First-principles data

[r2SCAN] Rb2Sn(SeO4)2 (space group R-3m): shear modulus = 21 GPa, Young's modulus = 54 GPa
[r2SCAN] Dy2RuGe2 (space group C2/m): shear modulus = 57 GPa, Young's modulus = 145 GPa
[PBEsol] ε-FeSi-type nickel monosilicide: shear modulus = 46 GPa, Young's modulus = 128 GPa; vs measured: NiSi (Pnma): Young's modulus 132 GPa (average in polycrystalline thin film)
[r2SCAN+rVV10] InGa3Se4 (space group P6_3mc): shear modulus = 18 GPa, Young's modulus = 46 GPa
[r2SCAN+U+rVV10] nickel(II) metavanadate (NiV2O6) (space group C2/c): shear modulus = 36 GPa, Young's modulus = 93 GPa
[r2SCAN] La6MgSi2 (space group Immm): shear modulus = 22 GPa, Young's modulus = 56 GPa
[r2SCAN+rVV10] V-phase Sc2AlSi2, NSP calculation: shear modulus = 81.9 GPa, Young's modulus = 197 GPa
[r2SCAN] ZnIn2SnO6 (space group R3): shear modulus = 62 GPa, Young's modulus = 166 GPa
[r2SCAN+rVV10] Na3GdI3Cl3 (space group R3): shear modulus = 9 GPa, Young's modulus = 23 GPa
[r2SCAN] Y2NiGaSi5 (space group Amm2): shear modulus = 59 GPa, Young's modulus = 146 GPa
[r2SCAN] Ti5Ge (space group Cmmm): shear modulus = 49 GPa, Young's modulus = 129 GPa
[r2SCAN] Zn4TeS3 (space group P-43m): shear modulus = 32 GPa, Young's modulus = 83 GPa